Computed values

Within HSE06 hybrid DFT, defect chalcopyrite Ga2S4Zn is found to have a calculated smallest valence-to-conduction band separation at the same k-point of 3.60 eV.

Sn3TeSe5 (P31m) was studied in r2SCAN+rVV10, where its exfoliation energy per unit area equals 16.8 meV/Å^2.